Calculated properties

When holes in tetragonal Zr$_{8}$Y$_{2}$O$_{19}$ (P$\bar{4}$m2) is calculated with r2SCAN + spin-orbit coupling (remark: The holes are so heavy that they may hop rather than move in bands, which the calculation assumes), the Seebeck coefficient at 900 K and a carrier concentration of 1e+18 cm⁻³ is 784 uV/K, the Seebeck coefficient at 900 K and a carrier concentration of 1e+19 cm⁻³ is 585 uV/K, the Seebeck coefficient at 900 K and a carrier concentration of 1e+20 cm⁻³ is 387 uV/K and the Seebeck coefficient at 900 K and a carrier concentration of 1e+21 cm⁻³ is 189 uV/K.